the Σ7 (41-50) twin boundary in WC-type TaN
functional: DFT (PBEsol)
remark: not checked against measurements; a lower structure may exist
work of separation per unit area: 4.10 J m⁻²

(211) twin boundary in θ-CuAl2
functional: DFT (PBEsol)
remark: not checked against measurements
work of separation per unit area: 2.37 J m⁻²

(213̄3) twin boundary in hcp Re
functional: DFT (PBEsol)
remark: not checked against measurements
work of separation per unit area: 6.23 J m⁻²

Σ3 (112)[1-10] symmetric tilt grain boundary in rock-salt TiC
functional: RPBE
remark: not checked against measurements
work of separation per unit area: 3.98 J m⁻²

the Σ75 (7-51)[11-2] symmetric tilt grain boundary in rock-salt TaC
functional: r2SCAN meta-GGA
remark: not checked against measurements; a lower structure may exist; may depend on the cell's size
work of separation per unit area: 3.38 J m⁻²

the Σ11 (113)[1-10] symmetric tilt grain boundary in fluorite CoSi2
functional: RPBE
remark: not checked against measurements; may include another fault beside the boundary; a lower structure may exist
work of separation per unit area: 2.60 J m⁻²

Σ57 (227)[1-10] symmetric tilt grain boundary in fcc Rh
functional: DFT (PBEsol)
remark: not checked against measurements; the cut leaves faces that lie above the crystal's plain ones
work of separation per unit area: 5.05 J m⁻²

the Σ19 (532)[-111] symmetric tilt grain boundary in bcc Fe
functional: DFT (PBEsol)
remark: not checked against measurements; may depend on the cell's size
work of separation per unit area: 4.80 J m⁻²

Σ11 (110) twist grain boundary in bcc Mo
functional: RPBE
remark: not checked against measurements
work of separation per unit area: 4.31 J m⁻²

D513 Ni2Al3(11-20) / 7.4 O atoms per nm² / D513 Ni2Al3(11-20) junction, written bottom/top, parallel close-packed rows
functional: DFT (PBEsol)
remark: the same calculation in r2SCAN missed its lab check; an idealized interface; a lower structure may exist
interface-stack work of separation, weakest plane: 2.88 J m⁻²

Σ57 (227)[1-10] symmetric tilt grain boundary in fcc Cu
functional: DFT (PBEsol)
remark: not checked against measurements; a lower structure may exist
work of separation per unit area: 3.28 J m⁻²

(415̄4) twin in WC-type MoP
functional: RPBE
remark: not checked against measurements
work of separation per unit area: 2.19 J m⁻²

the Σ5 (210)[001] symmetric tilt grain boundary in CsCl-type RuAl
functional: DFT (PBEsol)
remark: not checked against measurements
work of separation per unit area: 3.96 J m⁻²

the Σ37 (43-70)[0001] symmetric tilt grain boundary in hcp Ru
functional: DFT (PBEsol)
remark: not checked against measurements; the work of separation may be too high; may not be converged; may depend on the cell's size
work of separation per unit area: 6.44 J m⁻²

Σ3 (111)[1-10] symmetric tilt grain boundary in diamond-cubic Ge
functional: DFT (PBEsol)
remark: not checked against measurements; may not be converged
work of separation per unit area: 2.50 J m⁻²

6.9 Si atoms per nm² between two CsCl-type NiAl(110) crystals, written bottom/top, parallel close-packed rows
functional: RPBE
remark: the same calculation in r2SCAN missed its lab check; an idealized interface; the parted faces rebuild; a lower structure may exist
interface-stack work of separation, weakest plane: 2.63 J m⁻²